DFT results

Ge(100)-(2×1), with one H on each dimer atom, reaction Ge-H* + HfCl4 → Ge-HfCl3* + HCl (ligand exchange on a hydrogen-ended surface), 1.28 nm² cell
functional: r2SCAN+rVV10
R(H-Cl) in the transition-state geometry, new bond: 1.41 Å
R(Hf-Ge) in the transition-state geometry, new bond: 2.79 Å
R(Ge-H) in the transition-state geometry, bond broken: 2.07 Å
R(Hf-Cl) in the transition-state geometry, bond broken: 2.71 Å
lower bound on the imaginary mode frequency at the first-order saddle point: 239 cm-1

otherwise H-capped (000-1) surface of the 4H polytype of SiC, reaction H(g) + SiH2Cl* → SiH2* + HCl(g) (abstraction by a radical) at a surface C atom, H* on a neighboring C, 0.98 nm² periodic cell
functional: r2SCAN+rVV10
saddle-point distance R(H···Cl) of the bond formed in the reaction: 1.52 Å
saddle-point distance R(Si···Cl) of the bond broken in the reaction: 2.39 Å
saddle-point imaginary-mode frequency (lower bound): 356 cm-1

a-SiO2 (4.1 OH/nm²), reaction O-H* + SiCl4 → O-SiCl3* + HCl, A = 1.45 nm² per cell
functional: r2SCAN+rVV10
remark: one patch of a glass that a learned potential made; the slab has a lower form
H–Cl separation at the saddle point for the bond that forms: 2.43 Å
Si–O separation at the saddle point for the bond that forms: 1.89 Å
H–O separation at the saddle point for the bond that forms: 1.42 Å
O-H interatomic distance at the TS geometry (shorter of two bonds broken in the reaction): 0.98 Å
longer of the two scissile O–H bond lengths in the TS geometry: 1.05 Å
Si–Cl separation at the saddle point for the bond that breaks: 2.26 Å

hydroxylated monoclinic HfO2(-111), with 2.3 terminal OH and 2.3 bridging OH per nm², reaction O-H* + O-HfCl3* → (O)2HfCl2* + HCl (later ligand exchange; following O-H* + HfCl4 → O-HfCl3* + HCl; the grafted Hf is bonded to two O and one OH of the surface), 1.31 nm² cell
functional: r2SCAN+rVV10
R(H-Cl) in the transition-state geometry, new bond: 1.31 Å
R(O-H) in the transition-state geometry, bond broken: 2.09 Å
R(Hf-Cl) in the transition-state geometry, shorter of the two bonds broken: 2.91 Å
transition-state interatomic distance of the Hf–Cl bond broken in the reaction, larger of two values: 3.17 Å
lower bound on the imaginary mode frequency at the first-order saddle point: 279 cm-1